Computed values

Crystal & Space group & Case & Functional & Remark & Result \\
\hline
Ga$_{2}$O$_{3}$ in the amorphous phase & - & O atom (bonded to 3 Ga at 1.85 to 1.95 Å), no defects, quench #5 & LAK on r2SCAN geometries & such values missed their lab check; a learned potential made the glass & quadrupole coupling C_Q of ¹⁷O 4.65 MHz \\
chlorinated monoclinic HfO2(-111), with 9.2 Cl per nm² & - & reaction Hf* + 4 Cl* + 4 iPrOH(g) → Hf vacancy + Hf(OiPr)4(g) + 4 HCl(g) at a top Hf atom (originally bonded to 4 O and 3 Cl), 1.31 nm² cell & HSE06-D3(BJ)//r2SCAN+rVV10 & r2SCAN+rVV10 missed its lab check on which materials etch; includes the strain of a crowded layer; may include a rearrangement of the surface & overall reaction energy per atom removed 2.92 eV \\
In-Zn-O in the amorphous phase (In:Zn at. ratio 1:2) & - & Zn atom (bonded to 4 O; 2.78 Å from the defect) at an O vacancy (charge +2; the missing O was bonded to 2 In and 2 Zn; nearest metals In at 2.2 Å, Zn at 2.2 Å, In at 2.3 Å, Zn at 2.8 Å and Zn at 3.4 Å) & LAK on r2SCAN geometries & such values missed their lab check; a learned potential made the glass & quadrupole coupling C_Q of ⁶⁷Zn 26.2 MHz \\
silicon (100)-(2×1) surface with one NH$_{2}$ group and one hydrogen atom per dimer and the groups lined up on one side of the row & - & band of the C-C stretch of CH3 bonded to C (mixed with the N-C stretch of CH2 bonded to C and N; the lower in wavenumber of 2 such; 2 modes per cell) at the reacting site after the step N-H* + Hf(NEtMe)4 → N-Hf(NEtMe)3* + HNEtMe, computational cell 1.2 nm² in area & rev-vdW-DF2 & not checked against measurements; the product may have lower forms & infrared intensity (per cell, field normal to the surface) 5.0 km/mol \\
reaction Rh(MeCp)(chd)(g) + 12 H2O(g) → Rh(s) + C6H6(g) + 6 CO2(g) + 33/2 H2(g) & - & chd: 1,3-cyclohexadiene & CCSD(T) with measured sublimation enthalpies & - & reaction enthalpy at 298 K 4.78 eV \\
near-interfacial V_O in an amorphous Hf$_{0.5}$Zr$_{0.5}$O$_{2}$/SiO$_{2}$ bilayer, both layers amorphous & - & 0.3 Å into the amorphous Hf0.5Zr0.5O2 from interface 1, total charge 0, reaction: the O vacancy + H2 → 2 H on its cations & RPBE & one path at one site in one model; the H2 is bound to the site; not checked against measurements & reverse barrier 1.10 eV \\
(111)-oriented polar orthorhombic HfO$_{2}$ (space group Pca2_1) between short-circuited (0001)-oriented ruthenium electrodes & - & 6 cation planes thick, hcp Ru strained to fit the film, abrupt single-domain model, polarization counted from cubic fluorite, with 1/2 O removed for each outermost cation at its top interface, polarized away from the top interface & RPBE on r2SCAN+rVV10 geometries & not checked against measurements & shift of the top interface's electron barrier from the stoichiometric interface's -0.17 eV \\
α-cristobalite SiO2(101) with 4.9 single silanols per nm² & - & band of the Hf-O stretch of O bonded to C and Hf (mixed with the rock of CH3 bonded to C; skeletal bend at CH bonded to two C and O; 2 modes per cell) at the reacting site after the step O-H* + Hf(OiPr)4 → O-Hf(OiPr)3* + iPrOH, 1.6 nm² cell & PBEsol & such values missed their lab check in r2SCAN+rVV10; another conformer than in r2SCAN+rVV10; the product may have lower forms & harmonic wavenumber (intensity-weighted mean) 549 cm-1 \\
Ti2CN & I41/amd & Ta migration by the vacancy mechanism, an ordered alloy, on Ti's site, paired with a vacancy of Ti & RPBE on r2SCAN geometries & not checked against measurements; activation energies built on it missed their lab check & migration barrier (along [100]) 4.65 eV; upper bound on the migration barrier (in all three dimensions) 5.29 eV; top of the highest hop in which the guest moves (above the lowest guest-vacancy pair) 4.65 eV \\
hydroxylated wurtzite ZnO(0001) with 5.6 bridging OH/nm² & - & reaction O-H* + SnBr4 → O-SnBr3* + HBr (first ligand exchange), slab model with a 1.08 nm² lateral cell & r2SCAN+rVV10 & this method missed its lab check on barriers; a higher saddle may lie on the way; the polar slab has an unscreened field; the saddle covers only a later part of the step; the saddle covers only part of the step; the saddle may be that of another motion & reverse barrier (from the adsorbed products) 0.02 eV \\
an intermediate of the gas-phase ligand exchange SnCl2 + SiF4 → SnClF + SiClF3 & - & singlet, with both the old and the new bonds & ωB97X-D3(BJ) & - & entropy at 298 K and 1 bar relative to the separated reactants -147.2 J/(mol K); total Hirshfeld charge on the first reactant's atoms 0.26 e \\
Ni interstitial in a-Zn$_{2}$SiO$_{4}$ & - & charge q = +2, average of all cells & r2SCAN & a learned potential made the glass & Bader charge of Ni (at the transition state of migration) 1.27 e; net spin moment (at the transition state of migration) 2 μB; distance from Ni to its nearest atom (at the transition state of migration) 1.93 Å; strain energy of the glass (at the transition state of migration) 4.70 eV \\